* clean GaN(10-10), Pt atom (bonded to 4 C, and to N of the surface) of intact adsorbed Pt(MeCp)Me3, at a coverage of 1.01/nm²: r²SCAN+rVV10 (remark: partly dissociated, with a bond stretched by over 18%; at best metastable, as a reacted form is lower) smallest bonded Pt–C distance 2.04 Å, distance from Pt to its farthest bonded C neighbor 2.38 Å, d(Pt–N_surf) 2.39 Å, height above the topmost non-hydrogen atom of the adsorbate-free surface 2.0 Å